- bulk LaCl₃ crystal [P63/m], etch reaction LaCl3(s) + 2 CH3SH(g) → LaCl(SCH3)2(g) + 2 HCl(g): RPBE//r²SCAN+rVV10 (remark: only r2SCAN+rVV10 has a lab check's verdict) overall reaction energy per removed atom 3.28 eV
- bulk GaF₃ crystal [R-3c], etch reaction GaF3(s) + 3 HBr(g) → GaBr3(g) + 3 HF(g): rev-vdW-DF2//r²SCAN+rVV10 (remark: only r2SCAN+rVV10 has a lab check's verdict) overall reaction energy per removed atom 0.69 eV
- fluorinated monoclinic ZrO2(-111), with 18.0 F per nm², reaction Zr* + 4 F* + 4 Hhfac(g) → Zr vacancy + Zr(hfac)4(g) + 4 HF(g) at a top Zr atom (originally bonded to 6 F; already out on the surface, 6.4 Å from its lattice site), in a rebuilt form of the surface, 1.33 nm² cell: HSE06-D3(BJ)//r²SCAN+rVV10 (remark: r2SCAN+rVV10 missed its lab check on which materials etch; the last uptake includes an O atom's return to its site; the surface has many rebuilt forms, and lower ones may exist; the surface is metastable, as it has a lower form) overall reaction energy per removed atom 2.05 eV
- fluorinated rutile SnO2(110), with 9.3 F per nm², reaction Sn* + 4 F* + 3 Al(CH3)3(g) → Sn vacancy + SnF(CH3)3(g) + 3 AlF(CH3)2(g) at a top Sn atom (originally bonded to 5 O and 1 F), 1.29 nm² cell: HSE06-D3(BJ)//r²SCAN+rVV10 (remark: r2SCAN+rVV10 missed its lab check on which materials etch; sensitive to the slab's thickness) overall reaction energy per removed atom 1.30 eV
- bulk SnF₄ crystal [I4/mmm], etch reaction SnF4(s) + 4 HI(g) → SnI4(g) + 4 HF(g): rev-vdW-DF2//r²SCAN+rVV10 (remark: only r2SCAN+rVV10 has a lab check's verdict) overall reaction energy per removed atom -1.09 eV